TaAl14 (P42/mnm) by DFT-r2SCAN => colour CIELAB (L*) 90, colour CIELAB (a*) 1, colour CIELAB (b*) -1, colour CIELAB (C*) 1